Computed values

GGA-PBEsol run on GaIn5As4Sb2 in P3m1, Si on the As site (site 1 of 4), substitution level 1/12 finished: substitution energy = 1.2 eV
MACE-MPA-0 (machine-learned potential) run on LaScB2O6 in R-3, Sr substituting for La, 1 in 4 finished: substitution energy = 2.2 eV
r²SCAN run on In2Mg2Ca2Ba in R-3m, Ge on the In site, substitution level 1/8 finished: substitution energy = -0.3 eV
HSE06 run on SiN2 in Pa-3, Cr on the Si site, substitution level 1/16 finished: substitution energy = 2.9 eV
r²SCAN run on PtCoO2 in R-3m, Ni substituting for Co, 1 in 7 finished: substitution energy = 0.7 eV
OFR2 run on skutterudite Fe4EuP12, Co on the Fe site, substitution level 1/8 (remark: doubtful: it includes the strain energy of another functional's geometry) finished: substitution energy = -0.6 eV
GAM run on ordered ZnS0.25Se0.75 in P-43m, Sb on the S site, substitution level 1/4 finished: substitution energy = 2.6 eV
r²SCAN+rVV10 run on FeInB2O6 in R-3, Pb on the In site, substitution level 1/4 (remark: not the ground state) finished: substitution energy = 2.6 eV
optPBE-vdW run on PtTe5 in Cmmm, Pd substituting for Pt, 1 in 6 (remark: doubtful: it includes the strain energy of another functional's geometry) finished: substitution energy = -0.1 eV
r²SCAN run on Li3NbO4 in I-43m, Sn substituting for Nb, 1 in 4 finished: substitution energy = 7.1 eV
GGA-PBEsol run on Sn3Pd12Ti in P4/mmm, Ga on the Sn site (site 2 of 2), substitution level 1/6 finished: substitution energy = 0.2 eV
PET-OMat-S (machine-learned potential) run on 211 MAX phase AlTa2C, Co on the Al site, substitution level 1/8 finished: substitution energy = 1.1 eV